Calculations on a-SiCaOxNy (Si:Ca = 93:7, O:N = 49:51) with r²SCAN+rVV10 (remark: a learned potential made the glass) yield a density of 2.70 g/cm³. Calculations on a-Si0.22Zr0.18Zn0.06Te0.54O1.94 with r²SCAN+rVV10 (remark: a learned potential made the glass) yield a density of 4.721 g/cm³, a Young's modulus of 50.874 GPa, a mean coordination of the cations of 4.350, a mean bond length of 1.926 Å and a formation energy of -1.983 eV/atom. Calculations on a-Zr0.41Ti0.25La0.23Sr0.11O1.775 with r²SCAN+rVV10 (remark: a learned potential made the glass) yield a density of 5.143 g/cm³, a Young's modulus of 105.307 GPa, a mean coordination of the cations of 6.322, a mean bond length of 2.232 Å and a formation energy of -3.590 eV/atom. With r²SCAN, we obtain for Co0.66B0.23P0.11 metallic glass (remark: a learned potential made the glass) a density of 7.749 g/cm³, a mean coordination of 11.475, a mean bond length of 2.359 Å and a formation energy of -0.085 eV/atom. Calculations on a-Ti–O (33.3 at.% Ti and 66.7 at.% O) with r²SCAN+rVV10 (remark: a learned potential made the glass) yield a density of 3.95 g/cm³. With r²SCAN+rVV10, we obtain for a-Si0.73Ti0.17B0.1O1.95 (remark: a learned potential made the glass) a density of 2.409 g/cm³, a Young's modulus of 58.989 GPa, a mean coordination of the cations of 4.000, a mean bond length of 1.642 Å and a formation energy of -2.964 eV/atom. With r²SCAN+rVV10, we obtain for a-Nb0.5Ta0.5O2.5 (remark: a learned potential made the glass) a density of 5.82 g/cm³. With r²SCAN+rVV10, we obtain for a-Zn0.4Ga0.36Al0.24O1.3 (remark: a learned potential made the glass) a density of 4.808 g/cm³, a Young's modulus of 111.756 GPa, a mean coordination of the cations of 4.377, a mean bond length of 1.902 Å and a formation energy of -2.157 eV/atom. Calculations on a-Zr0.57Al0.33Hf0.1O1.835 with r²SCAN+rVV10 (remark: a learned potential made the glass) yield a density of 5.33 g/cm³. With r²SCAN+rVV10, we obtain for a-Hf0.72Sr0.18Mg0.1O1.72 (remark: a learned potential made the glass) a density of 8.120 g/cm³, a Young's modulus of 126.589 GPa, a mean coordination of the cations of 6.239, a mean bond length of 2.198 Å and a formation energy of -3.614 eV/atom. With r²SCAN+rVV10, we obtain for amorphous Sn69W16Zn15 oxide (remark: a learned potential made the glass) a density of 6.37 g/cm³. Calculations on a-Si0.5Mg0.4Li0.1O1.45 with r²SCAN+rVV10 (remark: a learned potential made the glass) yield a density of 2.61 g/cm³.